Simulation summary

Calculations on BaSe3 (P-42_1m, tetragonal) (+2.25% biaxial strain in the (001) plane) with vdW-DF-cx yield an energy relative to the unstrained cell of 6.897 meV/atom and a mean in-plane stress, positive in tension of 1.784 GPa.
Calculations on BaAuInAs2 (P3m1) (-1.5% uniaxial strain along [0001]) with rev-vdW-DF2 yield an energy relative to the unstrained cell of 1.129 meV/atom and a uniaxial stress, positive in tension of -0.852 GPa.
Calculations on CoNiAl2 (P2_1, monoclinic) (-1% uniaxial strain along [100]) with EAM (force field) yield an energy relative to the unstrained cell of 0.378 meV/atom and a uniaxial stress, positive in tension of -1.255 GPa.
With GFN1-xTB (tight binding), we obtain for TiO2 (P3_221, trigonal) (+0.75% biaxial strain in the (0001) plane) an energy relative to the unstrained cell of 0.349 meV/atom and a mean in-plane stress, positive in tension of 0.439 GPa.
Calculations on LiScS2 (R-3m, rhombohedral) (-1% biaxial strain in the (0001) plane) with DFT-PBE yield an energy relative to the unstrained cell of 1.738 meV/atom and a mean in-plane stress, positive in tension of -1.572 GPa.
With DFT-r2SCAN, we obtain for K2PtC2 (P-3m1, trigonal) (+4.5% biaxial strain in the (11-20) plane) an energy relative to the unstrained cell of 49.16 meV/atom and a mean in-plane stress, positive in tension of 6.762 GPa.
Calculations on CoNi2Cu (R3m, rhombohedral) (+2.4% uniaxial strain along [11-20], other dimensions held) with PET-OMat-S (machine-learned potential) yield an energy relative to the unstrained cell of 5.925 meV/atom and a uniaxial stress, positive in tension of 6.925 GPa.
Calculations on Ba2SrTi3O9 (P-3m1) (-3% uniaxial strain along [11-20], other dimensions held) with DFT-PBE yield an energy relative to the unstrained cell of 12.46 meV/atom and a uniaxial stress, positive in tension of -10.35 GPa.
With Stillinger-Weber (force field), we obtain for Cd2STe (P3m1) (+0.75% biaxial strain in the (0001) plane) an energy relative to the unstrained cell of 0.951 meV/atom and a mean in-plane stress, positive in tension of 0.699 GPa.
With PBE+D3(BJ), we obtain for ordered Hf0.5Zr0.5Se2 (P-3m1, trigonal) (+2% biaxial strain in the (0001) plane, other dimensions held) an energy relative to the unstrained cell of 7.580 meV/atom and a mean in-plane stress, positive in tension of 2.571 GPa.
With MACE-MPA-0+D3(BJ) (machine-learned potential), we obtain for ordered In0.125Ga0.875Se (P3m1, trigonal) (-3% biaxial strain in the (0001) plane) an energy relative to the unstrained cell of 15.98 meV/atom and a mean in-plane stress, positive in tension of -3.643 GPa.
With rVV10, we obtain for ZrSn3Se8 (P-3m1) (+1.5% biaxial strain in the (0001) plane, other dimensions held) an energy relative to the unstrained cell of 4.463 meV/atom and a mean in-plane stress, positive in tension of 1.718 GPa.